Calculated properties

When a neutral Y vacancy in Mg3Y3Ir2Zn (space group P31m) (27-atom cell) is calculated with optB88-vdW, the mean density of states in a window of roughly ±0.4 eV centred on E<sub>F</sub> is 0.625 states/eV per atom.
When CeSeF (space group P4/nmm) is calculated with PBEsol, the mean density of states in a window of roughly ±0.4 eV centred on E<sub>F</sub> is 2.324 states/eV per atom, the spin polarisation near the Fermi level is 86.73 % and the maximum local spin moment is 0.913 Bohr magnetons.
We ran vdW-DF2 on substitutional gallium on the indium site in Zr<sub>6</sub>AgIn (space group Pm-3, No. 200) (1 in 4) and found that its mean density of states in a window of roughly ±0.4 eV centred on E<sub>F</sub> is 1.023 states/eV per atom.
We ran PBEsol on substitutional magnesium on the silver site in La<sub>2</sub>RuAgC (space group P4/mmm, No. 123) (1 in 6) and found that its mean density of states in a window of roughly ±0.4 eV centred on E<sub>F</sub> is 0.543 states/eV per atom.
We ran r²SCAN+SOC on substitutional palladium on the iridium site (site 3 of 3) in La<sub>2</sub>ScIr<sub>4</sub>Ga<sub>3</sub> (space group C222, No. 21) (1 in 12) and found that its mean density of states in a window of roughly ±0.4 eV centred on E<sub>F</sub> is 0.532 states/eV per atom.
We ran rMS-RPBEl on neutral rhodium on the hafnium site in HfRhNiSn (space group F-43m, No. 216) (32-atom cell) and found that its mean density of states in a window of roughly ±0.4 eV centred on E<sub>F</sub> is 0.681 states/eV per atom.
We ran r²SCAN+SOC on substitutional hafnium on the tantalum site in TaW<sub>5</sub>Mo<sub>3</sub> (space group P-1, No. 2) (1 in 4) and found that its mean density of states in a window of roughly ±0.4 eV centred on E<sub>F</sub> is 0.400 states/eV per atom.
When Ta substituting for Mn in MnGa4 (space group R-3m) (1 in 6) is calculated with optPBE-vdW, the mean density of states in a window of roughly ±0.4 eV centred on E<sub>F</sub> is 0.341 states/eV per atom, the spin polarisation near the Fermi level is 6.10 %, the net spin magnetisation per cell is 0.633 Bohr magnetons and the maximum local spin moment is 0.831 Bohr magnetons.
When neutral interstitial lithium in IrInO<sub>4</sub> (space group P2<sub>1</sub>/c, No. 14) (24-atom cell) is calculated with r²SCAN+rVV10, the mean density of states in a window of roughly ±0.4 eV centred on E<sub>F</sub> is 0.441 states/eV per atom.
When TaFeGe (space group Pnma, No. 62) is calculated with PBEsol, the mean density of states in a window of roughly ±0.4 eV centred on E<sub>F</sub> is 0.761 states/eV per atom.
We ran HSE06 on ScHf<sub>6</sub>N<sub>8</sub> (space group Fm-3m, No. 225) and found that its mean density of states in a window of roughly ±0.4 eV centred on E<sub>F</sub> is 0.131 states/eV per atom.
We ran PBEsol on substitutional gallium on the zinc site in LaPt<sub>2</sub>Zn<sub>2</sub> (space group I4/mmm, No. 139) (25% Ga) and found that its mean density of states in a window of roughly ±0.4 eV centred on E<sub>F</sub> is 0.493 states/eV per atom.
When Ti<sub>2</sub>MnIr<sub>2</sub>NiAl<sub>2</sub> (space group P-4m2, No. 115) is calculated with r²SCAN, the mean density of states in a window of roughly ±0.4 eV centred on E<sub>F</sub> is 0.404 states/eV per atom.
When substitutional aluminum on the germanium site in IrRhGe<sub>4</sub> (space group Fddd, No. 70) (1 in 16) is calculated with PBEsol, the mean density of states in a window of roughly ±0.4 eV centred on E<sub>F</sub> is 0.431 states/eV per atom.
We ran PBEsol on substitutional germanium on the gallium site (next to 12 Ga) in AgGa<sub>7</sub> (space group Fm-3m, No. 225) (1 in 28) (remark: doubtful) and found that its mean density of states in a window of roughly ±0.4 eV centred on E<sub>F</sub> is 0.410 states/eV per atom.
When Fe<sub>2</sub>Al<sub>3</sub>Si (space group Fd-3m, No. 227) is calculated with LDA, the mean density of states in a window of roughly ±0.4 eV centred on E<sub>F</sub> is 0.590 states/eV per atom.